{"formula": "cubic AlGaN2Sc6", "sg": "Fm-3m, No. 225", "xc": "GGA-PBEsol", "remark": "without LO-TO splitting", "highest zone-center phonon frequency [cm-1]": 528}
{"formula": "cubic AlO6Pb2Ta", "sg": "Fm-3m, No. 225", "case": "at 1.5 GPa", "xc": "HSE", "remark": "without LO-TO splitting", "highest zone-center phonon frequency [cm-1]": 857}
{"formula": "trigonal AsFTe", "sg": "P3m1, No. 156", "xc": "r2SCAN+D3(BJ)", "lowest optical phonon at the zone centre (negative if imaginary) [cm⁻¹]": 26.18}
{"formula": "tetragonal NaRb5S2Te", "sg": "P4/mmm, No. 123", "xc": "TM", "formation energy [eV/atom]": -0.97}
{"formula": "orthorhombic BeCdSe2", "sg": "Pna2_1, No. 33", "xc": "B3LYP", "calculated band gap [eV]": 3.22}
{"formula": "rhombohedral BiCa2IO6", "sg": "R3, No. 146", "xc": "LC-ωPBE", "elastic constant C33 [GPa]": 80.66, "elastic constant C44 [GPa]": 24.43, "Poisson's ratio (Hill average)": 0.341, "longitudinal speed of sound in a polycrystal [km/s]": 4.252, "transverse speed of sound in a polycrystal [km/s]": 2.091, "elastic Debye temperature [K]": 277.5}
{"formula": "TlCu2InCl6", "sg": "R-3", "case": "at 1 GPa", "xc": "PET-OMat-S (machine-learned potential)", "lowest optical phonon at the zone centre (negative if imaginary) [cm⁻¹]": 35.49}
{"formula": "orthorhombic Co3NiV2", "sg": "Cmmm, No. 65", "xc": "GGA-PBEsol", "remark": "without LO-TO splitting", "highest zone-center phonon frequency [cm-1]": 311}
{"formula": "monoclinic Pb2SnTe4Zn", "sg": "Pm, No. 6", "xc": "TASK", "hole mass (harmonic mean over directions) [m_e]": 0.599}
{"formula": "CdBe2STe2", "sg": "C222", "xc": "GGA-PBEsol", "shear modulus (Hill average) [GPa]": 30.67, "Young's modulus (Hill average) [GPa]": 79.55, "Poisson's ratio (Hill average)": 0.297, "longitudinal speed of sound in a polycrystal [km/s]": 4.356, "transverse speed of sound in a polycrystal [km/s]": 2.341, "elastic Debye temperature [K]": 283.6}
{"formula": "trigonal Hf2MoN6Ti3", "sg": "P-3m1, No. 164", "xc": "GGA-PBEsol", "lowest optical phonon at the zone centre (negative if imaginary) [cm⁻¹]": 85.18}
{"formula": "orthorhombic HfPt3Zn3Zr2", "sg": "Amm2, No. 38", "xc": "r2SCAN+rVV10", "density of states within about 0.2 eV of the Fermi level [states/eV per atom]": 0.561}
{"formula": "orthorhombic AuPdZr4", "sg": "Cmmm, No. 65", "xc": "optPBE-vdW", "density of states within about 0.2 eV of the Fermi level [states/eV per atom]": 0.618}
{"formula": "tetragonal Nb3Ta", "sg": "P4/nmm, No. 129", "xc": "GGA-PBEsol", "lowest optical phonon at the zone centre (negative if imaginary) [cm⁻¹]": 22.13, "resistivity from phonons at 300 K (in the basal plane) [μΩ cm]": 18.36, "resistivity from phonons at 300 K (along c) [μΩ cm]": 19.65, "electron-phonon coupling constant λ": 1.204, "electrons' mean free path at 300 K [nm]": 2.616}
{"formula": "rhombohedral BBe2F2FrO3", "sg": "R32, No. 155", "case": "-2% biaxial strain in the (0001) plane", "xc": "HSE", "calculated smallest direct gap [eV]": 7.166}
{"formula": "Ca2AuPd", "sg": "P4/mmm", "xc": "HSE", "density of states within about 0.2 eV of the Fermi level [states/eV per atom]": 0.267, "mean Fermi velocity [10⁵ m/s]": 10.33}